DFT results

LiTaO<sub>3</sub> (lithium tantalate) (C2/c), (100)-plane biaxial strain: -1% by DFT-PBE → calculated band gap 4.14 eV [measured: unstrained LiTaO3 (R3c): band gap = 4.7 eV]
TaNbAsP (Imm2) by DFT-PBEsol → D(E) averaged from about 0.2 eV below to about 0.2 eV above E<sub>F</sub> 0.181 states/eV per atom
RuAgO<sub>3</sub> (Fd-3m), uniaxial [111] strain of +1.5% by DFT (LDA) → lattice parameter along the a axis 9.909 Å, mass per unit volume 7.018 g/cm³, mean nearest-neighbour distance 2.012 Å, distance from Ru to its farthest first-shell neighbor 1.916 Å, avg. transverse strain ε<sub>T</sub> -0.423 %
MgZnSn<sub>2</sub>O<sub>6</sub> (R3), (0001)-plane biaxial strain: +2.4% by rigid-ion Morse (force field) → average volume per atom 11.7 Å^3/atom
In<sub>2</sub>AlGaN<sub>4</sub> (Pm) by DFT-PBE → lattice parameter along the a axis 5.859 Å, lattice parameter b 3.363 Å, unit cell dimension c 10.98 Å, mass per unit volume 5.869 g/cm³, mean nearest-neighbour distance 1.995 Å, conventional unit-cell parameter β 90.16 degrees
BaY2MnO5 (Immm) by DFT-PBEsol → average volume per atom 13.7 Å^3/atom
CdSnO<sub>2</sub> (P4/nmm), 0.5 GPa by optB88-vdW → reciprocal of the direction-averaged inverse hole effective mass 0.901 m_0
Hf<sub>2</sub>SnGeO<sub>8</sub> (Immm) by DFT-HSE06 → calculated band gap 3.46 eV
ScAlN<sub>2</sub> (P4/mmm), (001)-plane biaxial strain: +2% by DFT-PBE → strain component in the direction normal to (001) -1.341 %
Ti4C3N (Pm-3m) by DFT-PBEsol → lattice parameter along the a axis 4.271 Å, mass per unit volume 5.149 g/cm³, mean nearest-neighbour distance 2.135 Å, minimum first-shell coordination distance d<sub>min</sub> of N 2.135 Å, distance from N to its farthest first-shell neighbor 2.135 Å
VSnSe<sub>4</sub>, 2D form by DFT-r2SCAN → D(E) averaged from about 0.2 eV below to about 0.2 eV above E<sub>F</sub> 0.363 states/eV per atom, electron spin polarization in an energy window around E<sub>F</sub> 59.00 %, largest single-site spin moment (m<sub>max</sub>) 1.313 Bohr magnetons
Sc<sub>2</sub>AlIn<sub>3</sub>N<sub>6</sub> (C2/m), under +3.38% shear between [100] and [010] by DFT-r2SCAN → reciprocal of the direction-averaged inverse hole effective mass 0.513 m_0, strain energy E<sub>s</sub> 5.723 meV atom⁻¹, τ<sub>shear</sub> 4.688 GPa
MgLi<sub>2</sub>In (Fm-3m) by DFT-PBEsol → mass per unit volume 3.489 g/cm³, mean nearest-neighbour distance 2.870 Å, lattice parameter along the a axis 6.629 Å, avg. NN distance at the Li site (8 neighbors) 2.870 Å
Ti2Ag (I4/mmm), -1% biaxial strain in the (001) plane by EAM (force field) → average volume per atom 17.8 Å^3/atom
Na2CoNiO4 (P-3m1), -1.6% biaxial strain in the (0001) plane by DFT-PBEsol → strain component in the direction normal to (0001) 1.065 %
WMoTe<sub>4</sub>, 2D form, in-plane strain: +1.2%, biaxial by Stillinger-Weber (force field) → strain energy E<sub>s</sub> 3.469 meV atom⁻¹, mean normal membrane stress (tension positive) 1.214 N/m